Q: What does r2SCAN + T-matrix and Boltzmann transport give for Sb replacing Zn (Sb_Zn) in GaInO4Zn (space group R3m, no. 160) (modeled as ordered, q = +1 defects at 1E20/cm³, no phonon scattering by electrons or holes) (remark: this method missed its lab check on dopants that give free carriers; the real, disordered material conducts heat much less well)?
A: The ⟨τph-def⁻¹⟩ at 1.5 THz (mass difference only) is 0.60 ns⁻¹.